First-principles data

* reaction Ru(CH2CHCHCH2)(PhEt)* + O* → Ru(cyclo[C(CHCH3)CHCHCHCHCH])(CH2CHCHCH2)* + OH* on Ru(0001) precovered with 7.5 O per nm², 1.59 nm² cell, PhEt: ethylbenzene: r2SCAN+rVV10//rev-vdW-DF2 (remark: the same calculation in rev-vdW-DF2 missed its lab check on clean surfaces' barriers; the barrier may be far too high, as the path may not begin at the reactant's lowest pose; the barrier may be too low, as DFT didn't follow the whole path; the clean surface's cell may differ in width) energy of the transition state less that on the clean surface, both relative to the gas 1.38 eV
* NH3* + Cl* → NH2* + HCl* over Rh(211) at an Cl precoverage of 5.6 per nm², supercell area of 1.07 nm²: r2SCAN+rVV10//rev-vdW-DF2 (remark: the same calculation in rev-vdW-DF2 missed its lab check on clean surfaces' barriers; the layer rearranges into a higher form than its reference, and a lower one may exist; the slab's lower magnetic state isn't used; the clean surface's value is doubtful) energy of the transition state less that on the clean surface, both relative to the gas 0.54 eV
* reaction HCOOH* → HCO* + OH* on Ir(111) precovered with 1.9 hfac per nm², 1.61 nm² cell, hfac: hexafluoroacetylacetonate: r2SCAN+rVV10//rev-vdW-DF2 (remark: the same calculation in rev-vdW-DF2 missed its lab check on clean surfaces' barriers; the clean surface's cell may differ in width) energy of the transition state less that on the clean surface, both relative to the gas -0.03 eV
* H elimination step Mo(N(CH3)2)4(ad) → Mo(CH3NCH2)(N(CH3)2)3(ad) + H(ad) on Al-modified Mo(110) (14.3 Al adatoms/nm²), supercell area of 1.75 nm²: r2SCAN+rVV10//rev-vdW-DF2 (remark: the same calculation in rev-vdW-DF2 missed its lab check on clean surfaces' barriers; the barrier may be too high, as the path starts above the reactants' lowest state; it binds differently on the clean surface) energy of the transition state less that on the clean surface, both relative to the gas 3.81 eV